Computed values

| formula | space group | system | theory | remark | surface formation energy [J/m²] |
|---|---|---|---|---|---|
| O9Ti4V2(10-14) surface | P-3c1 | - | DFT-r2SCAN | - | 1.50 |
| SSeZn2(110) surface | P-4m2 | - | r2SCAN+rVV10 | - | 0.80 |
| Cu2Ni3Y(30-31) surface | P6/mmm | no spin | DFT-r2SCAN | - | 1.93 |
| La2Ir2O | Fd-3m | (100) surface | DFT-r2SCAN | - | 1.28 |
| HfO3Tl2(001) surface | Pnma | - | DFT-r2SCAN | - | 0.18 |
| La2Re2O | Fd-3m | (100) surface | DFT-r2SCAN | - | 1.29 |
| Mg2N2Ni(10-10) surface | R-3m | - | r2SCAN+rVV10 | - | 1.37 |
| Al2TiV(111) surface | I4/mmm | - | DFT-PBEsol | - | 2.18 |
| IrPt3Si2 | P-4m2 | (112) surface | DFT-r2SCAN | - | 1.98 |
| CuHf(130) surface | Cmcm | - | DFT-r2SCAN | - | 1.85 |
| Cu2NdO4(011) surface | C2/c | - | DFT-r2SCAN | may be polar | 1.51 |
| La3NiInS7 | P63 | (20-21) surface | DFT-r2SCAN | may be polar | 0.66 |
| InZr(112) surface | Cmcm | - | DFT-PBEsol | - | 1.41 |
| SrHf2(CN2)5 | Pmmm | (010) surface | DFT-r2SCAN | - | 0.42 |
| Al5Cu2Mn9(11-23) surface | R-3m | - | DFT-r2SCAN | - | 1.75 |
| NiP | Cmc21 | (310) surface, no spin | DFT-r2SCAN | - | 0.94 |
| AuLaSn(111) surface | F-43m | - | DFT-r2SCAN | - | 1.17 |
| B8MoW(10-11) surface | P-6m2 | - | DFT-r2SCAN | - | 3.01 |
| BeN2W(20-21) surface | P63mc | - | r2SCAN+rVV10 | may be polar | 2.97 |
| copper(III) oxide (Cu2O3) | Fdd2 | (311) facet | DFT-r2SCAN | may be polar | 0.94 |
| HfO6W2(100) surface | P21/c | - | DFT-r2SCAN | - | 1.63 |
| B4GeO7(100) surface | Pmn21 | - | DFT-r2SCAN | - | 0.55 |
| GeTe5Zn4(010) surface | Imm2 | - | r2SCAN+rVV10 | - | 0.16 |
| As3In3MgTe(11-20) surface | R3m | - | r2SCAN+rVV10 | - | 0.63 |